Crystal  Symmetry  Method  Result
rhombohedral CoFe₄Zr  R3m  PBEsol+DMFT  calculated energy band gap 0.0 eV
hexagonal CuCsTe  P6₃/mmc  PBEsol  θD from the mean sound velocity 188.2 K